Co4CuAl5 (P4/mmm); MACE-MPA-0 (machine-learned potential); lowest zone-center optical phonon frequency (negative if imaginary) 94.30 cm-1
Sr2ZnGeN (P21/m); PET-OMat-S (machine-learned potential); lowest zone-center optical phonon frequency (negative if imaginary) 54.05 cm-1
SrRuSn3 (I4mm); PET-OMat-S (machine-learned potential); lowest zone-center optical phonon frequency (negative if imaginary) 58.41 cm-1
MoInO4 (P21/c); PET-OMat-S (machine-learned potential); lowest zone-center optical phonon frequency (negative if imaginary) 64.77 cm-1